When Mg2Cu3Sb (R-3m) is calculated with r²SCAN, the mass per unit volume is 6.126 g/cc, the ⟨dNN⟩ is 2.706 angstrom, the lattice parameter along the a axis is 5.119 angstrom, the c-axis lattice parameter is 12.94 angstrom and the average nearest-neighbor distance at the 6-coordinate Sb site is 2.614 angstrom.

We ran HSE on LiFeF6 (P312) and found that its mass per unit volume is 3.184 g/cc, its ⟨dNN⟩ is 1.788 angstrom, its lattice parameter along the a axis is 4.848 angstrom, its c-axis lattice parameter is 4.530 angstrom and its average nearest-neighbor distance at the 6-coordinate Fe site is 1.742 angstrom.

We ran r²SCAN on Ga5AlP3Sb3 (P3m1) and found that its mass per unit volume is 4.723 g/cc, its ⟨dNN⟩ is 2.461 angstrom, its lattice parameter along the a axis is 4.101 angstrom, its c-axis lattice parameter is 20.13 angstrom and its average nearest-neighbor distance at the 4-coordinate Sb site is 2.587 angstrom.

We ran r²SCAN on CuAu-ordered GaAlN2 (P-4m2) and found that its mass per unit volume is 4.745 g/cc, its ⟨dNN⟩ is 1.906 angstrom, its lattice parameter along the a axis is 3.140 angstrom, its c-axis lattice parameter is 4.425 angstrom and its minimum Ga–neighbor distance d_min is 1.951 angstrom.

When Li2HgPbTe4 (I-42m) is calculated with r²SCAN, the mass per unit volume is 5.729 g/cc, the ⟨dNN⟩ is 2.768 angstrom, the lattice parameter along the a axis is 6.488 angstrom, the c-axis lattice parameter is 12.84 angstrom and the mean nearest-neighbour (NN) distance of lithium for a coordination number of 4 is 2.734 angstrom.

When MnTlSn (I4mm) is calculated with GGA-PBEsol, the mass per unit volume is 9.674 g/cc, the ⟨dNN⟩ is 2.883 angstrom, the lattice parameter along the a axis is 3.241 angstrom, the c-axis lattice parameter is 12.36 angstrom and the average nearest-neighbor distance at the 14-coordinate Tl site is 3.328 angstrom.

When Al5P4Sb (R3m) is calculated with r²SCAN, the mass per unit volume is 2.854 g/cc, the ⟨dNN⟩ is 2.395 angstrom, the lattice parameter along the a axis is 3.966 angstrom, the c-axis lattice parameter is 48.77 angstrom and the average nearest-neighbor distance at the 4-coordinate P site is 2.400 angstrom.

When LiH2I (P2_1/m) is calculated with r2SCAN+D3(BJ), the mass per unit volume is 2.924 g/cc, the lattice parameter along the a axis is 4.125 angstrom, the unit-cell edge length b is 4.146 angstrom and the conventional-cell β is 90.77 °.